First-principles data

| compound | system | method | remark | result |
|---|---|---|---|---|
| reaction [Ni(H2O)6]²⁺ + H2PO4⁻ ⇌ [Ni(H2PO4)(H2O)5]⁺ + H2O in aqueous solution | ligand, in any protonation state: phosphate | ωB97M-V/SMD//B3LYP-D4 with 12 explicit outer waters | this method missed its lab check; the method's mean absolute error on like measurements is 1.8 log units | log10 of the binding constant at 25 °C 2.0; standard Gibbs energy of reaction at 25 °C -11.4 kJ/mol |
| reaction [Zn(H2O)6]²⁺ + CHO2⁻ ⇌ [Zn(CHO2)(H2O)5]⁺ + H2O in aqueous solution | ligand, in any protonation state: formate | r2SCAN-D4/SMD//B3LYP-D4 with no outer waters | the same calculation in ωB97M-V/SMD missed its lab check; the method's mean absolute error on like measurements is 8.8 log units | log10 of the binding constant at 25 °C 6.6 |